DFT results

Formula & Functional & Remark & σ(U) over sites [eV] \\
\hline
O-site N in amorphous In-Zn mixed oxide ([In]:[Zn] = 1:2) & HISS & a learned potential made the glass; not checked against measurements, and a related check on crystals missed; a single hole may be bound too weakly & 0.79 \\
O-site N in amorphous Ga-Zn mixed oxide ([Ga]:[Zn] = 5:1) & DD-PBE0 & a learned potential made the glass; not checked against measurements, and a related check on crystals missed; a single hole may be bound too weakly & 0.52 \\